We ran transition-state theory with Eckart tunneling on ωB97M-V//ωB97X-D3(BJ) on the gas-phase reaction Si(CH3)3(NHSi(CH3)3) + SiCl(OSiH3)3 → SiCl(CH3)3 + Si(CH3)3(NHSi(OSiH3)3) (second reactant: a molecular model of a chloride; surface modeled: silica) (remark: not checked against measurements; part of the path wasn't followed, so the barrier may be higher) and found that its log10 k at 100 °C (high-pressure limit, k in cm³ molecule⁻¹ s⁻¹) is -30.1, its log10 k at 200 °C (high-pressure limit, k in cm³ molecule⁻¹ s⁻¹) is -27.7, its log10 k at 300 °C (high-pressure limit, k in cm³ molecule⁻¹ s⁻¹) is -26.2 and its log10 k at 400 °C (high-pressure limit, k in cm³ molecule⁻¹ s⁻¹) is -25.0. We ran r²SCAN+rVV10 on an O atom (bonded to C and Si, and to Ir of the surface) of intact adsorbed SiMe3(OMe) on bare Ir(111) (coverage 0.98 per nm²) and found that its interatomic distance between bonded O and C atoms is 1.43 angstrom, its interatomic distance between bonded O and Si atoms is 1.70 angstrom, its oxygen–iridium bond distance to the surface is 2.38 angstrom and its height above the topmost non-hydrogen atom of the adsorbate-free surface is 2.4 angstrom. We ran DFT (r2SCAN) on a free-standing 1.7 nm diameter [100] nanowire of W (Im-3m) (45 atoms per repeat) and found that its average relaxation-induced bond strain with respect to the ideal as-cut geometry is -1.2 % and its maximum internuclear distance across the wire is 15.7 angstrom. When a Ta–N defect pair (Ta(Hf)–N(i)) in monoclinic hafnium oxide (charge 0, at a 3-fold site of O, C1 symmetry, local vibrational mode: the only one, mainly a stretch of O-N) is calculated with HSE06 at r²SCAN's lattice (remark: its lab check passed, but had no case like this), the harmonic wavenumber ν̃ is 981 cm⁻¹. When Zn on Ti's site in rock-salt TiC (Fm-3m) is calculated with DFT (r2SCAN) (remark: not checked against measurements), the V_rel is 1.9 Å³, the slope of the defect formation energy versus biaxial strain in the (001) plane (tensile positive) is -46 meV/% and the ∂E_form/∂ε for [100] uniaxial loading with free lateral relaxation, tensile strain positive is -18 meV/%. When (cyclopentadienyl)tris(dimethylamido)hafnium adsorbed on a full inhibitor layer of benzaldehyde (bound by benzaldehyde → C7H5O* + ½ H2; 2.5 per nm²) on bare Ru(0001) (1.57 nm² cell) is calculated with transition-state theory on rev-vdW-DF2//r²SCAN+rVV10 (remark: not checked against measurements; with estimated vibrations), the Arrhenius Ea for molecular desorption at 250 °C is 0.74 eV, the log10(k_des/s⁻¹) for molecular desorption at 150 °C is 10.3 and the log10(k_des/s⁻¹) for molecular desorption at 250 °C is 12.0. When the gas-phase reaction CH2CHCHCCH2 → CH2CHCHCCH + H is calculated with CCSD(T)//PBE0-D3(BJ), the enthalpy of reaction at 298 K is 350.2 kJ/mol. When the reaction Mo(cht)(CO)3 → Mo(cht)(CO)2* + CO (Mo(cht)(CO)3 = tricarbonyl(cycloheptatriene)molybdenum) at a full inhibitor layer of (dimethylamino)trimethylsilane (bound by SiMe3(NMe2) + H* → SiC3H9* + C2H7N; 2.7 per nm²) on a-Al2O3 with an OH site density of 7.2 sites/nm² (1.11 nm² cell, gas at 10 Pa) is calculated with transition-state theory on rev-vdW-DF2//r²SCAN+rVV10 (remark: not checked against measurements; a spectator ligand has slipped on or left its metal; one patch of a glass that a learned potential made; the slab has a lower form; with estimated vibrations), the Arrhenius activation energy referenced to the adsorbed state at 250 °C is 2.52 eV, the log k (base 10, k in s⁻¹) for the surface reaction from the adsorbed state at 250 °C is -12.4, the log10(k_rev/s⁻¹) at 250 °C is 8.0 and the log10 of the reaction probability per surface collision at 250 °C is -24.6. When gaseous CF3SH⁻ (doublet, in loosely held pieces, anion of: trifluoromethanethiol) is calculated with ωB97X-D3(BJ), the zero-point energy is 0.579 eV, the harmonic wavenumber of the lowest-frequency vibration is 22 cm⁻¹ and the highest normal-mode frequency (harmonic) is 3142 cm⁻¹. We ran RPBE on rescaled r²SCAN geometries on a free-standing (100) slab, 0.66 nm thick, of tantalum phosphide (I41md, No. 109) (4 atomic layers) (remark: this method missed its lab check on elements' work functions) and found that its WF is 4.70 eV. When Na on C's site in 3C-SiC (F-43m) is calculated with hybrid DFT (HSE06) (remark: not converged with the cell's size; a less sure level; a charge may not be stable), the transition level ε(2+/+) measured from the VBM is 1.65 eV and the transition level ε(2+/+) measured down from the CBM is 0.58 eV. When gadolinium- and germanium-doped Pca2_1 HfO2 with the two dopants on 12.5% and 6.25% of the cation sites respectively and 3.12% of the O sites vacant for charge compensation (stress-free, one quasi-random Hf26Gd4Ge2O62 cell) is calculated with hybrid DFT (HSE06) (remark: not checked against measurements), the Hill-averaged bulk modulus is 191 GPa and the shear modulus (Voigt–Reuss–Hill average) is 86 GPa. When the reaction OH* + ethanedithiol → C2H5S2* + H2O (ethanedithiol = 1,2-ethanedithiol) on methyl-functionalized amorphous SiO2 (model of SiOCH) with 2.8 Si-CH3/nm² and 1.4 OH/nm² (1.45 nm² cell) is calculated with HSE06-D3(BJ)//r²SCAN+rVV10 (remark: r2SCAN+rVV10 missed its lab check on barriers; a lower path may exist; one patch of a glass that a learned potential made; the slab may have a lower form), the activation energy from the adsorbed state is 1.83 eV and the ΔE‡ relative to the separated reactants is 0.88 eV. We ran PBEsol on HSE06 geometries on Y on Si's site in beta-Si3N4 (P63/m) (charge +1, spin 1, about Cs symmetry, nucleus: Si with 4 N at 1.69 to 1.78 Å, 1.78 Å from the atom with the most spin) (remark: the isotropic part lacks core polarization) and found that its ²⁹Si isotropic hf coupling (Axx + Ayy + Azz)/3 is 13.4 MHz and its A_dip(²⁹Si) (A∥ = A_iso + 2A_dip) is -0.99 MHz. When the gas-phase dissociative electron attachment e⁻ + TeCl(OMe) → Te(OMe) + Cl⁻ is calculated with PBE0-D3(BJ)//ωB97X-D3(BJ) (remark: not checked against measurements), the thermodynamic threshold (T = 0 K) is -0.76 eV. When an anatase TiO2 supercell of 8 formula units with 1 Zn and 2 Ta substituting for Ti (lowest arrangement found, stress-free, space group Cm, the ideal anatase cell's axes a ≤ b, single domain at 0 K and fixed strain) is calculated with DFT (LDA) (remark: the same calculation in r2SCAN+rVV10 missed its lab check), the isotropic average of the static dielectric tensor is 44.0, the static dielectric tensor component εaa is 57.7, the static permittivity εb is 51.9 and the static permittivity parallel to the c axis is 22.2. We ran r²SCAN + Boltzmann transport (3- and 4-phonon and isotope scattering) on cubic aluminum antimonide (remark: only informally compared with measurements) and found that its kL (T = 300 K, boundary scattering length 20 nm) is 6.31 W/(m K), its kL (T = 300 K, boundary scattering length 100 nm) is 17.9 W/(m K) and its kL (T = 300 K, boundary scattering length 1000 nm) is 42.6 W/(m K). We ran ωB97M(2)//PBE0-D3(BJ) on gaseous TaI2 (remark: a ground state's spin is unsure) and found that its broken-symmetry doublet–quartet energy difference, E(BS doublet) − E(quartet) is 23.4 kJ/mol. When AlB2-type niobium diboride is calculated with r²SCAN + Boltzmann transport (remark: this method missed its lab check), the phonon-limited electrical resistivity along a at 373 K is 13.3 μΩ-cm, the electron-phonon resistivity at 373 K along [001] is 13.2 μΩ-cm and the directionally averaged electron-phonon resistivity at 373 K is 13.3 μΩ-cm. When a Zn atom (bonded to 4 O; 3.93 Å from the defect) at an O vacancy holding one H (charge -1; as H on metal; the missing O was bonded to 1 In and 3 Zn; nearest metals In at 1.4 Å, Zn at 1.8 Å, Zn at 2.1 Å, Zn at 2.7 Å and Zn at 3.3 Å) in amorphous In-Zn-O with In:Zn = 1:3 is calculated with DFT (r2SCAN) (remark: such values missed their lab check; a learned potential made the glass; it may ionize in a larger cell; metals trap two of the electrons, and in HSE06 such forms are almost never as stable as charge +1), the C_Q(⁶⁷Zn) is 16.0 MHz and the asymmetry parameter η of the electric field gradient tensor is 0.46. We ran HISS on Co on Si's site in zinc-blende SiGe (F-43m) (an ordered alloy, net spin 1 μB at charge 0 and 2 μB at charge -1) (remark: may be a broken-symmetry spin state) and found that its configuration-coordinate difference ΔQ between the q = 0 and q = -1 equilibrium geometries is 1.64 amu^½ Å and its maximum ionic displacement between the 0 and -1 charge states is 0.08 angstrom. When gas-phase dissociative attachment (e + TaCl4(OAc) → OAc⁻ + TaCl4) is calculated with B2GP-PLYP-D3(BJ)//ωB97X-D3(BJ) (remark: not checked against measurements), the thermodynamic threshold (T = 0 K) is 1.29 eV. We ran ωB97M-V//ωB97X-D3(BJ) on the gas-phase dissociation SH(NMe2)⁻ (in loosely held pieces) → S(NMe2) + H⁻ (remark: not checked against measurements) and found that its 0 K dissociation energy is 2.28 eV. When an O atom (bonded to 2 In and 2 Zn at 1.99 to 2.15 Å) in amorphous InGaZnO4 (cooled at 3 K/ps) (defect-free, quenched sample 7) is calculated with HSE06 on r²SCAN geometries (remark: such values missed their lab check; a learned potential made the glass), the ¹⁷O C_Q is 2.82 MHz.